First-principles data

Mg2ZrS3O [Cm, monoclinic] by TM => volume 20.4 Å3/atom
Bi4Se4ICl3 [Cm, monoclinic] by PET-MAD-S 1.6+D3(BJ) (machine-learned potential) => volume 31.1 Å3/atom